{"formula": "AlN (101̄0) face with all top aluminum sites singly occupied by NH₂ and all top nitrogen sites singly occupied by hydrogen", "case": "Cl atom (bonded to Al) of intact adsorbed AlCl3, coverage = 1.08/nm2", "xc": "r2SCAN+rVV10", "bonded Cl–Al distance [Å]": 2.13, "height h above the top non-H atom of the adsorbate-free slab [Å]": 3.3}
{"formula": "In substituted at the Zr position in non-crystalline Ru₅₀Zr₅₀", "case": "average over sites", "xc": "r²SCAN", "remark": "a learned potential made the glass", "In Bader charge [e]": 0.12, "V_B(In) [Å³]": 19.0, "μ(In) [μ_B]": 0, "nearest-neighbor distance of In [Å]": 2.75}
{"formula": "a-InGaZnO (In:Ga:Zn = 1:1:4)", "case": "Zn atom (bonded to 4 O at 1.92 to 2.05 Å) (the lower in coupling of 2 such), quenched structure 5, no defects", "xc": "r2SCAN with semicore states", "remark": "such values missed their lab check; a learned potential made the glass", "C_Q(⁶⁷Zn) [MHz]": -17.5}
{"formula": "the reaction SiH3CH3* → CH3* + SiH3* on Si-terminated tetragonal WSi2(112) precovered with 4.0 N(CH3)2 per nm²", "case": "1.24 nm² cell", "xc": "harmonic transition-state theory on optB88-vdW//rev-vdW-DF2", "remark": "the same calculation in rev-vdW-DF2 missed its lab check on clean surfaces' barriers; the barrier may be too low, as DFT didn't follow the whole path", "log10 of the forward rate coefficient in s⁻¹ at 200 °C": -5.9, "log10 of the forward rate coefficient in s⁻¹ at 300 °C": -2.6, "log10 of the forward rate coefficient in s⁻¹ at 400 °C": -0.3, "log10 of the reverse reaction rate per site in s⁻¹ at unit coverages and 300 °C": -4.8, "decadic logarithm of the reactive sticking coefficient at 300 °C in the absence of blocking by the layer": -14.5}
{"formula": "RuO₄ on hydroxylated monoclinic HfO₂(001) with 7.6 bridging OH per nm²", "case": "coverage 0.95 × 10¹⁴ cm⁻², molecular state", "xc": "r2SCAN+rVV10", "remark": "not checked against measurements", "adsorption energy (negative if bound) [eV]": -0.76}
{"formula": "4H-silicon carbide", "sg": "P6₃mc", "case": "niobium atom occupying a silicon lattice site (Nb(Si)), 4H polytype, charge -1, spin 1, on the quasi-cubic site of Si, about C3v symmetry, nucleus: Si with 4 C at 1.83 to 1.90 Å, 3.13 Å from the atom with the most spin, mean of 6 alike", "xc": "HSE06", "Voronoi spin population of the atom [electrons]": 0.019, "s-orbital spin population in the atom's PAW sphere [electrons]": 0.004, "PAW-sphere p spin population of the atom [electrons]": 0.007}
{"formula": "PZT 50/50", "sg": "R3m", "case": "cobalt atom occupying a titanium lattice site (Co(Ti))", "xc": "r2SCAN with HSE06 band edges", "remark": "not converged with the cell's size; less sure for a partly filled d or f shell; the host's gap is unsure; this method missed its lab check", "charge-state transition level (+4/+1) referenced to the VBM [eV]": 0.42, "charge-state transition level (+4/+1) under the CBM [eV]": 3.46}
{"formula": "oxidation of SiH(GeH₃)(OH)-GeH₃ (cluster model of SiGe) at the Si-Ge bond by CH₃CO₃H in the presence of HF in water", "case": "3 additional explicit water molecules, 1 M preassociated etchant, stepwise oxidation", "xc": "r2SCAN-D4/SMD//B3LYP-D4", "remark": "this method missed its lab check", "Gibbs free energy of the reactant complex relative to the separated reactants at 25 °C [kJ/mol]": 15.8, "free energy of TS1 (Si–O formation with H transfer) relative to the isolated reactants at 25 °C [kJ/mol]": 60.6, "ΔG(separated reactants → intermediate adduct) at 25 °C [kJ/mol]": 51.1, "ΔG_TS2 relative to the separated reactants, concerted Ge-O formation, Si-Ge and O-O scission and 2 H transfers, 25 °C [kJ/mol]": 41.1, "product-complex free energy at 25 °C, referenced to the free reactants [kJ/mol]": -430.6}
{"formula": "Si3N4 on the polar faces of GaN", "case": "N atom (bonded to 4 Ga at 1.90 to 2.01 Å; 2.3 Å from the defect's centre; 6.0 Å into the GaN from the interface at the N face (000-1) of GaN) at interstitial H (charge -1; 4.6 Å into the GaN from the interface at the N face (000-1) of GaN) in a stack", "xc": "HSE06 ΔSCF", "remark": "atoms' shifts narrowly missed their lab check; one small model of the interface", "N 1s binding energy minus its average over interior sites of the GaN without the defect [eV]": -0.66}
{"formula": "indium arsenide", "sg": "F4̄3m", "case": "[210] tensile deformation with full transverse and shear relaxation", "xc": "RPBE", "remark": "not checked against measurements", "engineering strain corresponding to the ideal tensile strength [%]": 27.5}
{"formula": "monoclinic zirconia", "sg": "P2₁/c", "case": "ruthenium atom occupying a zirconium lattice site (Ru(Zr)), defect charge +1, electron spin 3/2, point symmetry ~C1", "xc": "r2SCAN on HSE06 geometries", "combined contribution of all oxygen atoms to the net spin magnetisation [electrons]": 0.90, "combined contribution of all ruthenium atoms to the net spin magnetisation [electrons]": 2.06, "combined contribution of all zirconium atoms to the net spin magnetisation [electrons]": 0.05}
{"formula": "α-Al₂O₃(0001) (hydroxylated, bridging OH: 15.3 nm⁻²)", "case": "band of the symmetric C-H stretch of CH2 bonded to two C (one mode per cell) at the reacting site after the step Ru(chd)(CO)3 → Ru(chd)(CO)2* + CO (chd = 1,3-cyclohexadiene), 1.4 nm² surface cell", "xc": "PBEsol", "remark": "not checked against measurements; the product may have lower forms", "integrated IR absorption intensity per cell, polarised along the surface normal [km/mol]": 37}
{"formula": "c-boron nitride", "case": "carbon atom occupying a boron lattice site adjacent to a sulfur atom occupying a nitrogen lattice site (C(B)–S(N)), charge +1, spin 1/2, about C3v symmetry, nucleus: N with 4 B at 1.53 to 1.58 Å, 4.39 Å from the atom with the most spin, mean of 3 alike", "xc": "DD-PBE0 on HSE06 geometries", "isotropic ¹⁴N hfcc [MHz]": 4.20, "¹⁴N anisotropic hyperfine constant b (A∥ = a + 2b) [MHz]": 0.45, "Voronoi spin population of the atom [electrons]": 0.010}
{"formula": "TiAl", "sg": "P4/mmm", "case": "free-standing 1.16 nm thick (111) film, indices of the four-atom cell, 5 atomic layers", "xc": "RPBE on rescaled r2SCAN geometries", "remark": "not checked against measurements", "energy per atom relative to the bulk crystal at 0 K [eV per atom]": 0.273, "excess energy normalized by the nominal surface area at 0 K [J/m^2]": 1.54}
{"formula": "gaseous BMe(OEt)", "case": "name: ethoxo(methyl)boron", "xc": "binary-encounter-Bethe (BEB) theory on G0W0 levels//ωB97X-D3(BJ)", "remark": "this method missed its lab check", "σ_max (total electron-impact ionization) [Å²]": 12.7}
{"formula": "RhCl(CO)₂* → RhCl(CO)* + CO* on Al/Rh-terminated RhAl(110) with 15.8 Rh/nm² preadsorbed", "case": "supercell area of 1.01 nm²", "xc": "rev-vdW-DF2", "remark": "this method missed its lab check on clean surfaces' barriers; the surface itself rearranges", "activation barrier relative to the adsorbed reactant [eV]": 0.22, "transition-state energy relative to the gas-phase reactant [eV]": -3.80}